Al3S4 (Fd-3m, cubic) was studied in PBEsol, where its wavenumber of the lowest-lying optical phonon at the Brillouin zone centre (negative if imaginary) equals 124.5 cm^-1.